{"compound": "Bi3SbSSeTe4", "space_group": "Cm", "method": "SevenNet-0+D3(BJ) (machine-learned potential)", "mean atomic volume [Å³/atom]": 31.0}